DFT results

## orthorhombic O8Sn3V [Immm]
r2SCAN meta-GGA results
volume: 11.5 Å³/atom